Calculated properties

GGA-PBEsol predicts that cesium rubidium magnesium iodide (CsRb2MgI5) (Immm, orthorhombic) (remark: doubtful) has a mh* (harmonic average over directions) of 1.264 m0. r²SCAN predicts that KLiMg2Bi2 (P4mm) (remark: doubtful) has a mh* (harmonic average over directions) of 0.369 m0. SG4 gives HgZn4S2Se3 (R3m) a mh* (harmonic average over directions) of 0.252 m0. LDA (VWN) gives potassium gold iodide (K2AuI) (Fm-3m, cubic) a mh* (harmonic average over directions) of 0.601 m0. r²SCAN predicts that Cd6MgSe6Te (R3m, rhombohedral) has a mh* (harmonic average over directions) of 0.456 m0. optB86b-vdW predicts that GaAlNaLiS4 (I-4, tetragonal) has a mh* (harmonic average over directions) of 0.715 m0 and a ΔH_mix relative to LiNaAl2S4 (I-4) and LiNaGa2S4 (I-4) of 1.970 meV per atom. TM predicts that RbKScF5 (Pmmm) (remark: doubtful) has a mh* (harmonic average over directions) of 4.018 m0. r²SCAN gives AlInCuLiTeS3 (P1, triclinic) a mh* (harmonic average over directions) of 0.665 m0, a maximum zone-centre phonon frequency ω_max of the modelled cell of 419.1 cm^-1 and a ΔH_mix relative to LiCuInAlTe4 (I-4) and LiCuInAlS4 (I-4) of 30.57 meV per atom. r²SCAN predicts that strontium tin sulfide (SrSnS2) (P2_1/m, monoclinic) has a mh* (harmonic average over directions) of 0.580 m0, an arithmetic mean of the Voigt and Reuss shear moduli of 20.97 GPa, a Hill Young's modulus EH of 53.95 GPa, a VRH Poisson's ratio of 0.286 and an isotropic aggregate VP of 4.084 km s⁻¹. GGA-PBEsol gives Li4AgAu3Se4 (C2/m) a mh* (harmonic average over directions) of 0.627 m0, an arithmetic mean of the Voigt and Reuss shear moduli of 6.09 GPa, a Hill Young's modulus EH of 17.14 GPa, a VRH Poisson's ratio of 0.408 and an isotropic aggregate VP of 2.394 km s⁻¹. HLE17 predicts that Ga2In2SSe3 (Pm, monoclinic) has a mh* (harmonic average over directions) of 0.398 m0. TASK predicts that BeCN2 (I-4m2, tetragonal) (remark: doubtful) has a mh* (harmonic average over directions) of 0.824 m0. r²SCAN gives Ba3SrCa4Sn4 intermetallic (Pm, monoclinic) a mh* (harmonic average over directions) of 0.433 m0, a maximum zone-centre phonon frequency ω_max of the modelled cell of 176.0 cm^-1 and a ΔH_mix relative to BaCaSn (Pnma) and SrCaSn (Pnma) of 2.907 meV per atom. DFT-LDA gives Hg2SbI2 (P-1, triclinic) a mh* (harmonic average over directions) of 0.435 m0. GGA-PBEsol gives cesium thorium tin sulfide (Cs2ThSnS4) (P2/m, monoclinic) (remark: doubtful) a mh* (harmonic average over directions) of 0.443 m0. LAK predicts that AlGaB2N4 (R3m, rhombohedral) has a mh* (harmonic average over directions) of 0.645 m0. r²SCAN+rVV10 predicts that Pt2Si2S5O (Cm, monoclinic) has a mh* (harmonic average over directions) of 1.169 m0 and a maximum zone-centre phonon frequency ω_max of the modelled cell of 591.2 cm^-1. r²SCAN+rVV10+SOC gives ZrRb2ClBr5 (I4mm, tetragonal) a mh* (harmonic average over directions) of 1.018 m0. GGA-PBEsol gives Mg2Cd2SeTe3 (P3m1, trigonal) a mh* (harmonic average over directions) of 0.279 m0. r²SCAN predicts that potassium sodium mercury arsenide (K2Na2HgAs2) (R-3m, rhombohedral) has a mh* (harmonic average over directions) of 1.167 m0. LMBJ gives Sr2LiNSe (P4/mmm, tetragonal) a mh* (harmonic average over directions) of 0.826 m0. r²SCAN gives Mg4K2Cs2SbAs3 (I4mm, tetragonal) a mh* (harmonic average over directions) of 0.627 m0, a maximum zone-centre phonon frequency ω_max of the modelled cell of 314.0 cm^-1 and a ΔH_mix relative to CsKMg2Sb2 (P4mm) and CsKMg2As2 (P4mm) of 13.12 meV per atom. r²SCAN predicts that AlIn3P3Sb (R3m, rhombohedral) has a mh* (harmonic average over directions) of 0.195 m0. GGA-PBEsol gives Mg4SrS2O3 (Cm, monoclinic) (remark: doubtful) a mh* (harmonic average over directions) of 0.951 m0.